Computed values

## Mo(CO)6 adsorbed on Si-terminated tetragonal MoSi2(112) precovered with 3.6 N(CH3)2 per nm², 1.65 nm² cell
rev-vdW-DF2 results
d$_{max}$(Mo-C) within the adsorbate: 2.06 angstrom
d_C–O of the adsorbed species: 1.15 angstrom